First-principles data

Compound	Space group	Case	Method	Remark	Result
Ni on the Al site at the Σ3 (111)[1-10] symmetric tilt grain boundary of CsCl-type NiAl	-	7.04 solute atoms per nm²	PBEsol + Landauer transport	the same calculation in r2SCAN missed its lab check on pure metals' clean boundaries; may not be converged	additional specific resistance due to the solute 0.543 fΩ m²; specific resistance (resistance × area) 1.22 fΩ m²; mean reflection coefficient for electrons 57.0 %; Landauer conductance divided by cross-sectional area 0.4661 ×10¹⁵ S/m²
In2O3 in the amorphous phase	-	O atom (bonded to 3 In at 2.12 to 2.21 Å), defect-free, quenched sample 2	HSE06 on r²SCAN geometries	such values missed their lab check; a learned potential made the glass	¹⁷O quadrupolar coupling constant C_Q -3.22 MHz
HfN	Fm-3m	Si on N's site, rich limits set by the pure elements or spontaneous vacancies, ignoring other compounds	optB86b-vdW on r²SCAN geometries	not checked against measurements	Si impurity formation energy in the Hf-rich limit, referenced to bulk Si 2.50 eV; Si impurity formation energy in the N-rich limit, referenced to bulk Si 4.16 eV
vacuum-separated Hf0.5Zr0.5O2 (001) slab containing 6 cation layers and constructed from the monoclinic structure (space group P21/c)	-	Hf and Zr in alternate planes, with 1 × (O replaced by 2 Cl) on each face per 27 Å² cell	r²SCAN+rVV10	the same calculation in HSE06 missed its lab check; the k-mesh can miss a band edge	ionization energy from the bulk VBM at the surface with the higher vacuum level 8.60 eV; ionisation potential from the bulk valence band maximum at the lower-vacuum-level face 8.19 eV
gaseous GeO	-	name: germanium monoxide	binary-encounter-Bethe (BEB) theory on Hartree-Fock orbitals with an ωB97M-V threshold	-	maximum total electron-impact ionization cross section 4.73 Å²
wurtzite GaN	-	interstitial Zn atom, in the lowest form on its migration path	DFT (PBEsol)	a rival form or path lies close; not checked against measurements	algebraically smallest eigenvalue of Pij, the elastic dipole tensor, in the +2 charge state with EF at the valence-band edge (positive if the crystal expands) 11.2 eV; middle eigenvalue of the elastic dipole tensor, charge state +2, EF at the valence band maximum (positive for lattice expansion) 18.0 eV; highest elastic dipole principal value for the defect with charge +2, Fermi level at the top of the valence band (expansion positive) 18.0 eV
the gas-phase reaction [Ga(iBu)3]2 → 2 Ga(iBu)3	-	-	PBE0-D3(BJ)	the dimer is a loose pair	Δ_dissH(298 K) 30.6 kJ mol⁻¹; reaction entropy at a temperature of 298 K and a pressure of 1 bar 188 J/(mol K)
pristine α-Al2O3(0001)	-	surface Al atom (bonded to H and 3 O; 0.6 Å above the adsorbate-free surface's top heavy atom) beside reacted SiH3(NEt2) (split into C4H12NSi (on Al and O) and H (on Al)), coverage 0.73 per nm²	r²SCAN ΔSCF on r²SCAN+rVV10 geometries	its lab check passed, but had no case like this; its calibration, in a metal, may not carry over; other products may be lower	Al 2p3/2 binding energy (referenced to the vacuum level of the adsorbate-free surface, calibrated to one measured line) 78.17 eV